{"compound": "Ba5Ga2Sb (barium gallium antimonide)", "space_group": "Fmmm", "system": "neutral Ga vacancy (site 2 of 2), 32-site supercell, all Δμ = 0 relative to the elemental phases", "method": "PBEsol", "formation energy [eV]": 1.19}
{"compound": "CsKSeF6", "space_group": "P312", "system": "neutral K self-interstitial, 27-site supercell, all Δμ = 0 relative to the elemental phases", "method": "r2SCAN", "remark": "doubtful", "formation energy [eV]": -0.54}
{"compound": "Bi2Sb4S2Te7", "space_group": "P3m1", "system": "neutral S vacancy (3-fold site), 45-atom cell, from the pure elements", "method": "r2SCAN+rVV10+SOC", "remark": "doubtful: it includes the strain energy of another functional's geometry", "formation energy [eV]": 1.37}
{"compound": "Ca5Sn3H (calcium tin hydride)", "space_group": "Fmmm", "system": "neutral Ca vacancy (4-fold site), 36-site supercell, all Δμ = 0 relative to the elemental phases", "method": "PBEsol", "formation energy [eV]": 2.57}
{"compound": "Zr3TiSeTe7", "space_group": "P3m1", "system": "neutral Zr vacancy (site 3 of 3), 36-site supercell, all Δμ = 0 relative to the elemental phases", "method": "PET-OMat-S (machine-learned potential)", "remark": "doubtful: it includes the strain energy of another functional's geometry", "formation energy [eV]": 4.48}
{"compound": "Pb4SnS4Se", "space_group": "Cm", "system": "neutral S self-interstitial, 30-site supercell, all Δμ = 0 relative to the elemental phases", "method": "PET-MAD-S 1.6 (machine-learned potential)", "formation energy [eV]": 1.23}
{"compound": "InGa5P4As2", "space_group": "Pm", "system": "neutral Ga vacancy (site 1 of 5), 24-site supercell, all Δμ = 0 relative to the elemental phases", "method": "HSE06", "remark": "doubtful: it includes the strain energy of another functional's geometry", "formation energy [eV]": 4.81}
{"compound": "Mg-Zr-Pt compound MgZr2Pt2", "space_group": "P4/mbm", "system": "neutral Pt vacancy, 30-site supercell, all Δμ = 0 relative to the elemental phases", "method": "r2SCAN", "formation energy [eV]": 2.97}
{"compound": "Ru-Rh-Pd compound RuRh5Pd2", "space_group": "I4/mmm", "system": "neutral Ru vacancy, 32-site supercell, all Δμ = 0 relative to the elemental phases", "method": "PET-MAD-S 1.6 (machine-learned potential)", "formation energy [eV]": 1.73}
{"compound": "Ni4GeSi", "space_group": "P4mm", "system": "neutral Ni vacancy (5-fold site), 24-site supercell, all Δμ = 0 relative to the elemental phases", "method": "r2SCAN", "formation energy [eV]": 0.91}
{"compound": "Sr2CaPbSe4 (strontium calcium lead selenide)", "space_group": "P2/m", "system": "neutral Sr vacancy (site 2 of 2), 32-site supercell, all Δμ = 0 relative to the elemental phases", "method": "vdW-DF-cx", "remark": "doubtful: it includes the strain energy of another functional's geometry", "formation energy [eV]": 6.65}
{"compound": "BaZn3P3 (barium zinc phosphide)", "space_group": "Pm-3n", "system": "neutral P antisite on the Zn site, 28-site supercell, all Δμ = 0 relative to the elemental phases", "method": "HSE06", "remark": "doubtful: it includes the strain energy of another functional's geometry", "formation energy [eV]": -0.02}
{"compound": "Sr-Zr-Pt compound SrZr2Pt2", "space_group": "I4/mmm", "system": "neutral Zr self-interstitial, 25-site supercell, all Δμ = 0 relative to the elemental phases", "method": "r2SCAN+D3(BJ)+SOC", "remark": "doubtful: it includes the strain energy of another functional's geometry", "formation energy [eV]": 2.41}
{"compound": "MgS", "space_group": "F-43m", "system": "neutral Li interstitial, 54-atom cell, Mg-rich", "method": "r2SCAN+D3(BJ)", "remark": "doubtful: it includes the strain energy of another functional's geometry", "formation energy [eV]": 0.82}
{"compound": "SiGe", "space_group": "P1", "system": "neutral Si vacancy (site 1 of 7), 28-atom cell, Ge-rich", "method": "LDA", "remark": "doubtful: it includes the strain energy of another functional's geometry", "formation energy [eV]": 2.84}
{"compound": "Mg2IrSi2 (magnesium iridium silicide)", "space_group": "P4/mbm", "system": "neutral Mg vacancy, 40-site supercell, all Δμ = 0 relative to the elemental phases", "method": "OFR2", "remark": "doubtful: it includes the strain energy of another functional's geometry", "formation energy [eV]": 1.60}
{"compound": "CaYSeS", "space_group": "R3m", "system": "neutral Ca-on-Y antisite, 28-atom cell, from the pure elements", "method": "PBEsol", "formation energy [eV]": -0.20}
{"compound": "Sc3In3Ga2N8 (scandium indium gallium nitride)", "space_group": "C2/m", "system": "neutral Ga antisite on the In site (site 2 of 2), 48-site supercell, all Δμ = 0 relative to the elemental phases", "method": "AM05", "remark": "doubtful: it includes the strain energy of another functional's geometry", "formation energy [eV]": -0.54}
{"compound": "Nb-Mo compound Nb2Mo3", "space_group": "R-3m", "system": "neutral Mo vacancy (next to 4 Mo and 4 Nb), 35-atom supercell, Nb-rich conditions", "method": "r2SCAN", "formation energy [eV]": 3.79}
{"compound": "Ti-Mn-Ir compound Ti5MnIr6", "space_group": "Immm", "system": "neutral Mn antisite on the Ir site (13-fold site), 24-site supercell, all Δμ = 0 relative to the elemental phases", "method": "SevenNet-l3i5 (machine-learned potential)", "formation energy [eV]": 1.12}
{"compound": "Hf6In2N (hafnium indium nitride)", "space_group": "Fm-3m", "system": "neutral In vacancy, 36-site supercell, all Δμ = 0 relative to the elemental phases", "method": "PET-MAD-S 1.6 (machine-learned potential)", "formation energy [eV]": 3.50}
{"compound": "KBi2SbO6", "space_group": "R3", "system": "neutral K vacancy, 40-site supercell, all Δμ = 0 relative to the elemental phases", "method": "SevenNet-l3i5 (machine-learned potential)", "remark": "doubtful: it relaxed to a cell whose proportions differ from the given one's by over 8%", "formation energy [eV]": 2.88}
{"compound": "V2ZnN (vanadium zinc nitride)", "space_group": "R-3m", "system": "neutral N vacancy, 28-site supercell, all Δμ = 0 relative to the elemental phases", "method": "r2SCAN", "formation energy [eV]": 2.98}
{"compound": "In4AlPSb4", "space_group": "R3m", "system": "neutral P antisite on the In site (site 2 of 4), 30-site supercell, all Δμ = 0 relative to the elemental phases", "method": "r2SCAN", "formation energy [eV]": 2.61}